First-principles data

Q: What does RPBE//rev-vdW-DF2 give for CH3CH2I adsorbed on the Mo(110) surface at an ethylbenzene precoverage of 1.7 nm⁻² (1.75 nm² cell, PhEt: ethylbenzene) (remark: the same calculation in rev-vdW-DF2 missed its lab check on clean surfaces; the search may have missed a lower arrangement of the layer)?
A: The adsorption energy E_ads (negative = bound) is -0.24 eV.

Task: estimate the r2SCAN+rVV10//rev-vdW-DF2 result for CH3OH* on dmbd-precovered Ru(10-15) (1.2 dmbd/nm²) (1.69 nm² cell, dmbd: 2,3-dimethylbutadiene) (remark: the same calculation in rev-vdW-DF2 missed its lab check on clean surfaces).
Answer: adsorption energy E_ads (negative = bound) -1.10 eV